* In4MnSr (#63): r²SCAN magnitude of e²qQ/h at the Mn site 11.2 MHz, highest zero-field quadrupole resonance frequency of the Mn nuclei 3.11 MHz
* Ga2Au3Rb (#62): r²SCAN shear modulus 21.9 GPa, Young's modulus E 59.2 GPa, Poisson's ratio 0.35, density 10.2 g/cm³, bulk modulus B 67.1 GPa, Ranganathan–Ostoja-Starzewski anisotropy index 0.12